| Compound | Case | Method | Remark | IAO atomic charge of antimony in the electronic ground state [e] |
|---|---|---|---|---|
| SiO2 on polar 4H-SiC surfaces | added Sb atom (bonded to 3 C at 2.09 to 2.10 Å; 0.5 Å into the 4H-SiC from the interface at the Si face (0001) of 4H-SiC) at a Si dangling bond (backed by three C) with Sb in place of the Si (charge +1; spin moment 1 μB; 0.5 Å into the 4H-SiC from the interface at the Si face (0001) of 4H-SiC) in a stack | hybrid DFT (HSE06) | one small model of the interface | 1.20 |